First-principles data

rev-vdW-DF2//r²SCAN+rVV10 predicts that the etch step (*Si)3SiF + FNO(g) → (*Si)2SiF2 + *Si(NO) (FNO breaking the Si-Si back bond) on Si(111) with one F on each top Si atom (cell area 1.15 nm²) (remark: r2SCAN+rVV10 missed its lab check on barriers; a lower path may exist; a structure isn't fully relaxed; its electronic state is in doubt; the path was followed in a higher electronic state) has an activation energy barrier, intermediate as reference of 0.52 eV.
ωB97M-V//r²SCAN+rVV10 predicts that the reaction O-H* + HfI4 → O-HfI3* + HI on methylated amorphous SiO2 (a model of SiOCH), with 2.8 Si-CH3 and 1.4 OH per nm² (1.45 nm² cell) (remark: r2SCAN+rVV10 missed its lab check on barriers; one patch of a glass that a learned potential made; the slab may have a lower form) has an energy barrier with respect to the adsorbed state of 0.77 eV and an apparent activation energy relative to the separated reactants of -0.38 eV.